Calculated properties

- AuMgSc (P63/mmc, hexagonal): r2SCAN nearest neighbours (Sc–Au) 2.78 Å, nearest neighbours (Mg–Mg) 2.92 Å
- CaY5 (P4/mmm): r2SCAN nearest neighbours (Y–Y) 3.52 Å, nearest neighbours (Ca–Ca) 3.72 Å
- ScYGdSbO7 (Imma, orthorhombic): r2SCAN nearest neighbours (Sb–O) 1.97 Å, nearest neighbours (Sc–O) 2.09 Å, nearest neighbours (Y–O) 2.20 Å, nearest neighbours (Gd–O) 2.30 Å
- CuMgAs2 (Fmmm, orthorhombic): r2SCAN nearest neighbours (As–As) 2.42 Å, nearest neighbours (Cu–As) 2.51 Å, nearest neighbours (Mg–As) 2.74 Å
- SnPdTe (Pca21, orthorhombic): r2SCAN nearest neighbours (Pd–Sn) 2.69 Å, nearest neighbours (Pd–Te) 2.73 Å
- Ca2HfRh5Si2 (P4/mbm): r2SCAN nearest neighbours (Rh–Si) 2.38 Å, nearest neighbours (Hf–Rh) 2.80 Å, nearest neighbours (Ca–Si) 2.86 Å
- ScCuIn5 (P4/mmm): r2SCAN nearest neighbours (Cu–In) 2.74 Å, nearest neighbours (In–In) 3.01 Å, nearest neighbours (Sc–In) 3.15 Å
- Pt2RhFe (Cmmm, orthorhombic): r2SCAN nearest neighbours (Fe–Rh) 2.71 Å, nearest neighbours (Pt–Pt) 2.71 Å